Calculated properties

α-cristobalite SiO2(101) with 4.9 single silanols per nm², gain peak (mostly the symmetric C-H stretch of CH2 bonded to C and Mo) in the infrared difference spectrum (after less before, reacting groups only, field normal to the surface, 20 cm-1 line width) of the step O-MoCl4* + AlEt3 → O-MoEtCl3* + AlEt2Cl (earlier: MoCl5 binds at O-H and loses Cl as HCl), 1.6 nm² cell by r2SCAN+rVV10 (remark: such values missed their lab check in r2SCAN+rVV10; the product may have lower forms) → ν̃_harm 3052 cm⁻¹